compound; symmetry; functional; mean atomic volume [A^3/atom]
tetragonal Ca1 In1 P1; #129; r2SCAN+rVV10; 25.4
monoclinic As1 Se2; #5; r2SCAN+D4; 27.0